Calculated properties

Within rev-vdW-DF2, Ru(cyclo[CH2CHCHCHCHCH]) adsorbed on Ru/Si-terminated CsCl-type RuSi(110) (remark: this method missed its lab check) is found to have an E_f [reference phases: Ru(s), CH₄(g), H₂(g)] of 6.16 eV.